Calculations on rock-salt AgI with r2SCAN+D3(BJ) yield a static permittivity of 15. As measured, AgI (sphalerite, F-43m) has a static permittivity of 10. With HSE06 hybrid DFT, we obtain for CsCoS₂ (Immm) an energy of formation of -0.9 eV/atom.